* Sr2CuAl (R3m): HSE06 (remark: doubtful) average vF 3.848 10⁵ m/s
* chalcopyrite CuBSe2, uniaxial strain ∥ [001]: -3%: CAM-B3LYP calculated electronic band gap 5.09 eV
* Cu2AuSn2 (P3m1), under 3 GPa: PET-OMat-S (machine-learned potential) atomic volume 18.6 Å³/atom
* Sn5Ge4Pb3 (Cm): HSEsol calculated electronic band gap 0.00 eV
* HgZn4Te5 (I-4m2), +1.2% shear strain between [100] and [001]: HSE06 calculated electronic band gap 1.53 eV
* ordered Hf0.5Ti0.5Al (P4/mmm): r2SCAN+SOC atomic volume 17.3 Å³/atom
* BaHSBr (P63mc): r2SCAN+D3(BJ)-ATM calculated electronic band gap 4.10 eV
* Cd2Zn3S2Se3 (Imm2), -2.25% uniaxial strain along [010]: PBEsol (remark: doubtful) average high-frequency dielectric constant 7.189, static refractive index n(0) averaged over directions 2.681
* Sc2AlO (P63/mmc): HSE06 elastic tensor component C33 223.7 GPa, elastic tensor component C44 99.12 GPa, polycrystalline Poisson's ratio ν (Hill average) 0.202, isotropic aggregate VP 8.079 km s⁻¹, transverse sound velocity vt of the polycrystalline aggregate 4.937 km s⁻¹, Debye temperature ΘD from the average sound velocity 649.9 K
* AuGa (P-6m2): PET-OMat-S (machine-learned potential) (remark: without LO-TO splitting) highest phonon wavenumber at q = 0 (without LO–TO splitting) 137 cm⁻¹
* ordered CdSe0.5S0.5 (Cmmm): Stillinger-Weber (force field) energy of mixing ΔE_mix (reference states: CdS and CdSe, both in space group P42/mnm) 2.794 meV per atom
* Sr2CuAuO4 (P4/mmm): r2SCAN atomic volume 15.1 Å³/atom